formula & space group & method & formation energy per atom [eV atom⁻¹] \\
\hline
NaCON & R-3c & PBE0 & -1.05 \\